formula	space group	functional	vibrational free energy at 50 K [meV atom⁻¹]	vibrational free energy at 100 K [meV atom⁻¹]	vibrational free energy at 200 K [meV atom⁻¹]	vibrational free energy at 298 K [meV atom⁻¹]	vibrational free energy at 600 K [meV atom⁻¹]	vibrational free energy at 1000 K [meV atom⁻¹]
Cs4MnSe4	Ccce, orthorhombic	r2SCAN+rVV10	14	3	-33	-82	-274	-590
FeSeS	Pmn21, orthorhombic	r²SCAN	50	49	39	21	-75	-260
BaCaSn	Pnma, orthorhombic	r²SCAN	17	10	-21	-63	-236	-526
NbO2F	Cc	r²SCAN	63	62	51	33	-60	-239
KBiO2	C2/c, monoclinic	r²SCAN	43	39	21	-6	-130	-352
BaLaSi4N7	P63mc, hexagonal	r²SCAN	89	88	81	67	-4	-151
Ge3P4	P-43m	r²SCAN	44	42	29	6	-105	-309
BaCaMg2Ge2	P-3m1, trigonal	r²SCAN	27	22	-1	-34	-181	-435
Zn2TiO4	Fd-3m, cubic	r²SCAN	63	62	53	36	-52	-224
α-ZnP2O6	-	r²SCAN	97	95	88	75	5	-140
Te2SO7	Pmn21, orthorhombic	r2SCAN+rVV10	79	76	66	48	-40	-210
SrHfO3	Pnma, orthorhombic	r²SCAN	55	53	41	20	-81	-272
Y2AgZnAs2O2	P-4m2, tetragonal	r²SCAN	38	34	15	-14	-144	-375
Al(IO3)3	P63	r²SCAN	70	68	58	40	-50	-223
KSbO3	Fd-3m	r²SCAN	64	62	52	35	-55	-230
CoCO3	Pnma, orthorhombic	r2SCAN+U	105	104	97	84	14	-128
In3AsSe3	Pmn21, orthorhombic	r2SCAN+rVV10	24	17	-9	-46	-205	-474
Ca2LaAgF8	I4/mmm, tetragonal	r²SCAN	41	39	25	2	-111	-320
Ba2MgMoO6	Fm-3m, cubic	r²SCAN	60	58	47	29	-65	-246
BiAs2S4	P1, triclinic	r2SCAN+rVV10	32	27	5	-27	-167	-412
BaFe2Al9	P6/mmm, hexagonal	r²SCAN	43	41	28	5	-104	-309
Sr2FeScO5	Cmc21, orthorhombic	r2SCAN+U	57	55	45	27	-67	-248
IrF3	R-3c	r²SCAN	60	58	47	29	-66	-247
NaCl-type SrO	-	r²SCAN	41	39	25	2	-112	-321